First-principles data

With r2SCAN ΔSCF on r2SCAN+rVV10 geometries, we obtain for a surface Ni atom (bonded to 5 Si, and to C and Al of the adsorbate; 0.2 Å above the adsorbate-free surface's top heavy atom) beside intact adsorbed AlMe3 on clean (010)-oriented NiSi surface (Pnma convention, b shorter than a and c) (adsorbed at a surface density of 0.89 × 10¹⁴ per cm²) (remark: its lab check passed, but had no case like this; the thin slab distorts; the surface is metastable, as it has a lower form; at best metastable, as a reacted form is lower) a binding energy offset of the nickel 2p3/2 photoemission peak from the substrate's own peak of -0.74 eV, a Ni 2p3/2 core-level shift excluding final-state screening, relative to the same line of the substrate of -0.43 eV and a screening component of the substrate-referenced nickel 2p3/2 binding-energy shift of -0.31 eV.